DFT results

Within r2SCAN, Ga substituting for Ge in a sheet of Ge2PtSe2Te2 (1 in 10) is found to have a lattice parameter a of 3.824 Å, a b lattice parameter of 11.46 Å, a thickness d from the bottommost to the topmost atom of 6.286 Å, an average distance from the impurity site to the 4 nearest atoms of 2.547 Å and a ΔA_atom/A_atom of 0.376 %.